crystal; symmetry; case; functional; remark; result
MgO; No. 225; interstitial phosphorus atom (P(i)), minimum-energy geometry along the jump path; r2SCAN; not checked against measurements; "P_min (q = -1, EF at VBM), lowest principal value of the elastic dipole tensor Pij (P > 0 for expansion) 33.5 eV; median eigenvalue of Pij for q = -1 and EF = Ev (positive = lattice expansion) 38.9 eV; largest principal elastic dipole component, q = -1, Fermi level referenced to and set at the VBM (positive sign for lattice dilation) 38.9 eV"
3C-CSi; No. 216; manganese on the silicon site (Mn(Si)), global-minimum configuration found for each charge state; DD-r2SCAN; not checked against measurements; "P_min (q = 0), lowest principal value of the elastic dipole tensor Pij (P > 0 for expansion) 2.1 eV; intermediate eigenvalue of the elastic dipole tensor in charge state 0 (positive for lattice expansion) 2.1 eV; elastic dipole tensor, max. principal value (q = 0, > 0 for expansion) 9.6 eV"
diamond cubic Si; Fd-3m; interstitial Rh, in its lowest form at each charge; DD-r2SCAN; -; "P_min (q = -1, EF at VBM), lowest principal value of the elastic dipole tensor Pij (P > 0 for expansion) 2.0 eV; median eigenvalue of Pij for q = -1 and EF = Ev (positive = lattice expansion) 3.5 eV; largest principal elastic dipole component, q = -1, Fermi level referenced to and set at the VBM (positive sign for lattice dilation) 3.5 eV"
HfO4Zr; No. 7; interstitial iron atom (Fe(i)), atomically ordered alloy, minimum-energy site along the migration pathway; HSE06; "a rival form or path lies close; the supercell may bias an open shell's anisotropy; not checked against measurements"; "P_min (q = 0), lowest principal value of the elastic dipole tensor Pij (P > 0 for expansion) 12.7 eV; intermediate eigenvalue of the elastic dipole tensor in charge state 0 (positive for lattice expansion) 14.2 eV; elastic dipole tensor, max. principal value (q = 0, > 0 for expansion) 15.9 eV"
α-Al2O3; -; carbon on the aluminum site (C(Al)), global-minimum configuration found for each charge state; DD-r2SCAN; "the supercell may bias an open shell's anisotropy; not checked against measurements"; "P_min (q = 0), lowest principal value of the elastic dipole tensor Pij (P > 0 for expansion) -5.9 eV; intermediate eigenvalue of the elastic dipole tensor in charge state 0 (positive for lattice expansion) -5.9 eV; elastic dipole tensor, max. principal value (q = 0, > 0 for expansion) 9.0 eV"
InGaZnO4; P2/m; interstitial Fe, with its cations ordered, in the lowest form on its migration path; HSE06; "a rival form or path lies close; the supercell may bias an open shell's anisotropy; not checked against measurements"; "P_min (q = +2, EF at VBM), lowest principal value of the elastic dipole tensor Pij (P > 0 for expansion) 10.8 eV; median eigenvalue of Pij for q = +2 and EF = Ev (positive = lattice expansion) 14.6 eV; largest principal elastic dipole component, q = +2, Fermi level referenced to and set at the VBM (positive sign for lattice dilation) 33.5 eV"
β-Ga2O3; No. 12; interstitial carbon atom (C(i)), minimum-energy geometry along the jump path; PBEsol; not checked against measurements; "P_min (q = 0), lowest principal value of the elastic dipole tensor Pij (P > 0 for expansion) 8.5 eV; intermediate eigenvalue of the elastic dipole tensor in charge state 0 (positive for lattice expansion) 12.0 eV; elastic dipole tensor, max. principal value (q = 0, > 0 for expansion) 22.0 eV"
rutile GeO2; P42/mnm; N on O's site next to a vacancy of O, in its lowest form at each charge; r2SCAN; "the supercell may bias an open shell's anisotropy; not checked against measurements"; "P_min (q = +2, EF at VBM), lowest principal value of the elastic dipole tensor Pij (P > 0 for expansion) -1.2 eV; median eigenvalue of Pij for q = +2 and EF = Ev (positive = lattice expansion) 10.9 eV; largest principal elastic dipole component, q = +2, Fermi level referenced to and set at the VBM (positive sign for lattice dilation) 13.6 eV"
monoclinic O2Zr; -; interstitial oxygen (O(i)), global-minimum configuration found for each charge state; r2SCAN; not checked against measurements; "P_min (q = 0), lowest principal value of the elastic dipole tensor Pij (P > 0 for expansion) 2.5 eV; intermediate eigenvalue of the elastic dipole tensor in charge state 0 (positive for lattice expansion) 4.6 eV; elastic dipole tensor, max. principal value (q = 0, > 0 for expansion) 5.9 eV"
alpha-quartz SiO2; P3221; Cd on Si's site, in its lowest form at each charge; DD-r2SCAN; not checked against measurements; "P_min (q = -2, EF at VBM), lowest principal value of the elastic dipole tensor Pij (P > 0 for expansion) 0.7 eV; median eigenvalue of Pij for q = -2 and EF = Ev (positive = lattice expansion) 2.8 eV; largest principal elastic dipole component, q = -2, Fermi level referenced to and set at the VBM (positive sign for lattice dilation) 11.7 eV"
bixbyite In2O3; -; complex formed by hafnium on the indium site and an indium monovacancy (Hf(In)–V(In)), minimum-energy geometry along the jump path; HSE06; not checked against measurements; "P_min (q = -2, EF at VBM), lowest principal value of the elastic dipole tensor Pij (P > 0 for expansion) 3.1 eV; median eigenvalue of Pij for q = -2 and EF = Ev (positive = lattice expansion) 4.7 eV; largest principal elastic dipole component, q = -2, Fermi level referenced to and set at the VBM (positive sign for lattice dilation) 8.9 eV"
HfO2; Pca21; F on O's site next to Ti on Hf's site, in its lowest form at each charge; r2SCAN; "the supercell may bias an open shell's anisotropy; not checked against measurements"; "P_min (q = -1, EF at VBM), lowest principal value of the elastic dipole tensor Pij (P > 0 for expansion) -0.2 eV; median eigenvalue of Pij for q = -1 and EF = Ev (positive = lattice expansion) 3.0 eV; largest principal elastic dipole component, q = -1, Fermi level referenced to and set at the VBM (positive sign for lattice dilation) 7.0 eV"
zinc-blende AsGa; No. 216; complex formed by carbon on the arsenic site and an arsenic monovacancy (C(As)–V(As)), global-minimum configuration found for each charge state; HSE06; the pair may not be bound; "P_min (q = -2, EF at VBM), lowest principal value of the elastic dipole tensor Pij (P > 0 for expansion) -28.1 eV; median eigenvalue of Pij for q = -2 and EF = Ev (positive = lattice expansion) -26.1 eV; largest principal elastic dipole component, q = -2, Fermi level referenced to and set at the VBM (positive sign for lattice dilation) -12.5 eV"
wurtzite AlN; -; nitrogen-on-aluminum antisite defect (N(Al)), global-minimum configuration found for each charge state; HSE06; not checked against measurements; "P_min (q = +1, EF at VBM), lowest principal value of the elastic dipole tensor Pij (P > 0 for expansion) -16.0 eV; median eigenvalue of Pij for q = +1 and EF = Ev (positive = lattice expansion) -10.2 eV; largest principal elastic dipole component, q = +1, Fermi level referenced to and set at the VBM (positive sign for lattice dilation) 2.3 eV"
wurtzite GaN; No. 186; interstitial cobalt atom (Co(i)), minimum-energy geometry along the jump path; PBEsol; "the supercell may bias an open shell's anisotropy; not checked against measurements"; "P_min (q = +2, EF at VBM), lowest principal value of the elastic dipole tensor Pij (P > 0 for expansion) 8.9 eV; median eigenvalue of Pij for q = +2 and EF = Ev (positive = lattice expansion) 16.2 eV; largest principal elastic dipole component, q = +2, Fermi level referenced to and set at the VBM (positive sign for lattice dilation) 17.0 eV"
beta-N4Si3; -; complex formed by carbon on the silicon site and a nitrogen monovacancy (C(Si)–V(N)), global-minimum configuration found for each charge state; HSE06; "the supercell may bias an open shell's anisotropy; not checked against measurements"; "P_min (q = 0), lowest principal value of the elastic dipole tensor Pij (P > 0 for expansion) -24.8 eV; intermediate eigenvalue of the elastic dipole tensor in charge state 0 (positive for lattice expansion) -22.9 eV; elastic dipole tensor, max. principal value (q = 0, > 0 for expansion) -1.7 eV"